Simulation summary

Q: What does DD-RSH-CAM give for P substituting for Zn in ordered Mg0.5Zn0.5Se (#115) (an ordered alloy)?
A: The nearest-neighbor P-Se distance (charge state +3) is 2.21 Å, the magnitude of the P displacement from its lattice site for defect charge +3 is 0.01 Å, the nearest-neighbor P-Se distance (charge state +2) is 2.33 Å, the magnitude of the P displacement from its lattice site for defect charge +2 is 0.01 Å, the nearest-neighbor P-Se distance (charge state +1) is 2.39 Å and the magnitude of the P displacement from its lattice site for defect charge +1 is 0.10 Å.